First-principles data

formula, symmetry, method, G [GPa], Young modulus [GPa]
In36TcTe17Se18, "P3m1, no. 156", r2SCAN+rVV10, 15, 37
Zr3Sb, I-4, r2SCAN+rVV10, 53, 138
Ca5Ge3O11, P-1, DFT-r2SCAN, 33, 88
Ag3Rh2IrS6, "C2/m, no. 12", DFT-r2SCAN, 27, 73
La3Pt4Zn4, "Immm, no. 71", DFT-r2SCAN, 25, 71
ZnGa2SiAs4, I-42m, DFT-r2SCAN, 48, 119
TaNbO4, C2/m, DFT-r2SCAN, 64, 172
AgZn2InO4, "I-42m, no. 121", DFT-r2SCAN, 19, 53
LiPt3, "Pm-3m, no. 221", DFT-r2SCAN, 92, 241
La3RuGe3, "C2/m, no. 12", DFT-r2SCAN, 38, 97
Pr3PdPt8, R3m, DFT-r2SCAN, 63, 167
TiCu2, Cmcm, DFT-r2SCAN, 54, 145
NaErP2S6, "P-1, no. 2", DFT-r2SCAN, 17, 43
Ta4BeAl, "I422, no. 97", r2SCAN+rVV10, 130, 321
Na2ZnS2, "Ibam, no. 72", DFT-r2SCAN, 16, 41
A-site-ordered perovskite CaCu3Ru4O12, -, DFT-r2SCAN, 98, 259
Ho5Co2Bi, "I4/mcm, no. 140", r2SCAN+rVV10, 24, 64
Ag18FeN6Se5O18, P3, DFT-r2SCAN, 11, 32
K2Bi8Se13, "C2/m, no. 12", DFT-r2SCAN, 16, 41
Na2Ni(C3H2O3N3)4·6H2O, "P-1, no. 2", r2SCAN+rVV10, 11, 28
CdAl10O16, "R3m, no. 160", DFT-r2SCAN, 101, 260
Ga8Sb7N, "F-43m, no. 216", DFT-r2SCAN, 25, 66
Y2TeSe, "R3m, no. 160", DFT-r2SCAN, 42, 107
CuInSiTe4, I-4, DFT-r2SCAN, 18, 45